First-principles data

GGA-PBEsol gives La (I4/mmm) a DOS within ~0.2 eV of EF of 1.947 states/eV per atom and a mean magnitude of the group velocity on the Fermi surface of 4.049 10⁵ m/s.